| compound | symmetry | theory | volume [Å3/atom] |
|---|---|---|---|
| SbB₃O₆ | Cc | r2SCAN | 15.7 |